Computed values

Within HSE06, C in place of O in the a-HfO<sub>2</sub> stack between TiN(001) electrodes, with an added 5.2 O/nm² (within the amorphous HfO<sub>2</sub> layer, d = 8.1 Å from the electrode's outermost plane, interface 1, 4 Hf neighbours, 8.6×10¹³ cm^-2) (remark: one site in one model; the defect moves or rebonds away from this site; includes another atom's leaving its site; includes a wider rearrangement of the stack; not checked against measurements) is found to have a defect formation energy (DFE) at the electrode's E<sub>F</sub>, w.r.t. C(graphite) and molecular O<sub>2</sub> of 7.63 eV.
Within LAK, interstitial H in a stack of amorphous HfO2 between TaN(001) electrodes with 4.8 more O per nm² (3.2 Å inside the electrode from interface 1, 8.0×10¹³ per cm²) (remark: one site in one model; includes a wider rearrangement of the stack; not checked against measurements) is found to have a defect formation energy, E<sub>F</sub> set by the metal electrode, μ from the total energy of the H<sub>2</sub> molecule of 0.47 eV.
Cl on O's site in a stack of amorphous Al<sub>2</sub>O<sub>3</sub> between Mo(110) electrodes with 6.2 more O per nm² (N = 8.9×10¹³ cm⁻², 1.5 Å from the electrode's outermost plane at interface 1, site with 1 Al and 3 Mo bonds) was studied in LAK (remark: one site in one model; includes a wider rearrangement of the stack; not checked against measurements), where its formation energy at the Fermi energy of the electrode, using Cl<sub>2</sub> and O<sub>2</sub> molecules as chemical potential references equals 3.29 eV.
Within r2SCAN, an N vacancy in a stack of monoclinic ZrO2(010) between TiN(001) electrodes with 5.5 more O per nm² (electrode site coordinated to 6 Ti, 4.3 Å in from interface 1, density per area 9.2×10¹³ cm⁻²) (remark: one site in one model; not checked against measurements) is found to have a defect formation energy, E<sub>F</sub> set by the metal electrode, μ from the total energy of the N<sub>2</sub> molecule of 3.20 eV.
Al on Zr's site in a stack of orthorhombic Hf0.5Zr0.5O2 between W(001) electrodes with 6.0 more O per nm² (3.1 Å from the electrode's outer plane at interface 1, in the orthorhombic Hf0.5Zr0.5O2, at a site bonded to 7 O, 7.5×10¹³ per cm²) was studied in HSE06 (remark: one site in one model; a hybrid's energy for a metal is a doubtful reference; not checked against measurements), where its ΔH<sub>f</sub> at the electrode Fermi level vs. fcc Al and hcp Zr equals 1.76 eV.
F interstitial in an Ru(0001)/amorphous HfO<sub>2</sub>/Ru(0001) stack (2.7 Å deep in the electrode from interface 1, areal density 10.5×10¹³ cm⁻²) was studied in PBEsol (remark: one site in one model; not checked against measurements), where its defect formation energy, E<sub>F</sub> set by the metal electrode, μ from the total energy of the F<sub>2</sub> molecule equals 3.03 eV.
H interstitial in an electrode/dielectric/electrode stack of amorphous Al<sub>2</sub>O<sub>3</sub> between TiN(001) (3.6 Å deep in the electrode from interface 2, areal density 8.6×10¹³ cm⁻²) was studied in HSE06 (remark: one site in one model; not checked against measurements), where its defect formation energy, E<sub>F</sub> set by the metal electrode, μ from the total energy of the H<sub>2</sub> molecule equals 2.35 eV.
Within HSE06, F on O's site in a stack of amorphous SiO<sub>2</sub> between Ru(0001) electrodes with 1.1 more O per nm² (within the amorphous SiO<sub>2</sub> layer, d = 10.4 Å from the electrode's outermost plane, interface 1, 2 Si neighbours, 10.5×10¹³ cm^-2) (remark: one site in one model; the defect moves or rebonds away from this site; a lone defect's would differ; includes a false magnetism of the electrode; far spins add noise; not checked against measurements) is found to have a formation energy at the Fermi energy of the electrode, using F<sub>2</sub> and O<sub>2</sub> molecules as chemical potential references of 2.25 eV.
Within LAK, Al_N in an amorphous-SiO<sub>2</sub> stack between TiN(001) electrodes carrying 1.7×10¹⁴ additional O per cm² (interface 1, 2.0 Å from the electrode's outermost plane, site with 5 Ti neighbours, 8.6×10¹³ per cm²) (remark: one site in one model; the defect moves or rebonds away from this site; not checked against measurements) is found to have a formation energy at the electrode's Fermi level (against fcc Al and N2 molecules) of 2.78 eV.
an O vacancy in a stack of monoclinic HfO2(001) between Ti3AlC(001) electrodes (4.9 Å from the electrode's outer plane at interface 2, in the monoclinic HfO2, at a site bonded to 3 Hf, 7.5×10¹³ per cm²) was studied in HSE06 (remark: one site in one model; includes a false magnetism of the electrode; not checked against measurements), where its defect formation energy, E<sub>F</sub> set by the metal electrode, μ from the total energy of the O<sub>2</sub> molecule equals 6.49 eV, its O scavenging energy, site to electrode interstitial (negative if favorable) equals 2.50 eV, its ΔE(O at this site + existing V_C in electrode → O on the C site), negative if downhill equals 1.23 eV and its interface segregation energy of O from this site, nearer interface (negative if favourable) equals 1.18 eV.
one Ti atom replacing Hf in the TiN(111)/o-Hf<sub>0.5</sub>Zr<sub>0.5</sub>O<sub>2</sub>/TiN(111) structure with 5.6 added O per nm² (6.3×10¹³ defects/cm² in orthorhombic Hf<sub>0.5</sub>Zr<sub>0.5</sub>O<sub>2</sub>, on a site with 7 O neighbors, 7.7 Å from the electrode's surface plane at interface 1) was studied in HSE06 (remark: one site in one model; includes a false magnetism of the electrode; far spins add noise; a hybrid's energy for a metal is a doubtful reference; not checked against measurements), where its formation energy at the electrode's Fermi level (against hcp Ti and hcp Hf) equals 0.40 eV.
Within PBEsol, N_O in the TaC(001)/m-HfO<sub>2</sub>(001)/TaC(001) stack (N = 7.5×10¹³ cm⁻², 2.1 Å from the electrode's outermost plane at interface 1, site with 2 Hf and 1 Ta bonds) (remark: one site in one model; not checked against measurements) is found to have a formation energy at the Fermi energy of the electrode, using N<sub>2</sub> and O<sub>2</sub> molecules as chemical potential references of 3.12 eV.
N in place of O in the a-Al<sub>2</sub>O<sub>3</sub> stack between TaN(001) electrodes, with an added 4.8 O/nm² (within the amorphous Al<sub>2</sub>O<sub>3</sub> layer, d = 8.8 Å from the electrode's outermost plane, interface 1, 3 Al neighbours, 8.0×10¹³ cm^-2) was studied in r2SCAN (remark: one site in one model; a lone defect's would differ; not checked against measurements), where its formation energy at the Fermi energy of the electrode, using N<sub>2</sub> and O<sub>2</sub> molecules as chemical potential references equals 4.29 eV.
O interstitial in an Ru(0001)/amorphous Al<sub>2</sub>O<sub>3</sub>/Ru(0001) stack (1.4 Å from the outermost atomic plane of the electrode at interface 1, 10.5×10¹³ cm⁻²) was studied in r2SCAN (remark: one site in one model; includes a wider rearrangement of the stack; not checked against measurements), where its defect formation energy, E<sub>F</sub> set by the metal electrode, μ from the total energy of the O<sub>2</sub> molecule equals -3.12 eV.
Within r2SCAN, interstitial H in a stack of monoclinic HfO2(010) between Mo(110) electrodes with 5.6 more O per nm² (monoclinic HfO<sub>2</sub> side of interface 1, 4.1 Å from the outer electrode plane, sheet density 9.4×10¹³ cm⁻²) (remark: one site in one model; the defect moves or rebonds away from this site; only one void was searched; not checked against measurements) is found to have a defect formation energy, E<sub>F</sub> set by the metal electrode, μ from the total energy of the H<sub>2</sub> molecule of 0.90 eV.
Within PBEsol, La_Si in an amorphous-SiO<sub>2</sub> stack between TaN(001) electrodes carrying 4.0×10¹⁴ additional O per cm² (within the amorphous SiO<sub>2</sub> layer, d = 3.7 Å from the electrode's outermost plane, interface 1, 4 O neighbours, 8.0×10¹³ cm^-2) (remark: one site in one model; includes another atom's leaving its site; not checked against measurements) is found to have a formation energy at the electrode's Fermi level (against double hcp La and Si) of -2.45 eV.
Within PBEsol, an N vacancy in a stack of amorphous HfO2 and amorphous SiO2 between TiN(001) electrodes with 1.7 more O per nm² (4.2 Å inside the electrode from interface 1 (with the amorphous HfO2), at a site bonded to 6 Ti, 8.6×10¹³ per cm²) (remark: one site in one model; not checked against measurements) is found to have a defect formation energy, E<sub>F</sub> set by the metal electrode, μ from the total energy of the N<sub>2</sub> molecule of 2.69 eV.
Within HSE06, a Pt vacancy in a stack of monoclinic HfO2(010) between Pt(111) electrodes (electrode termination layer at interface 1, bonded to 1 O and 9 Pt atoms, sheet density 9.4×10¹³/cm²) (remark: one site in one model; run without spin; a hybrid's energy for a metal is a doubtful reference; not checked against measurements) is found to have a formation energy at the electrode's Fermi level (against fcc Pt) of 1.41 eV.